Computed values

Formula, Space group, Case, Functional, WF [eV], observed
orthorhombic PtScSi(100) slab, "Pnma, orthorhombic", -, DFT (r2SCAN), 2.78, -
MoCoB2, Pnma, (210) surface, DFT (r2SCAN), 4.67, -
fluorite-type nickel disilicide(111) slab, -, NM calculation, DFT-PBEsol, 4.61, NiSi2 (Fm-3m): work function = 5.03 eV
InSnSe, R-3m, (0001) surface, r²SCAN+rVV10, 4.82, -
tetragonal dihafnium nitride(110) slab, "P42/mnm, tetragonal", -, DFT (r2SCAN), 3.57, -
tetragonal Bi2Pd4Ba(001) slab, "I4/mcm, tetragonal", -, DFT (r2SCAN), 3.87, -
monoclinic Co3Sc2Si5(20-1) slab, "C2/c, monoclinic", -, DFT (r2SCAN), 4.35, -
tetragonal AlNi4Zr5(201) slab, "P4/m, tetragonal", NM calculation, DFT (r2SCAN), 3.84, -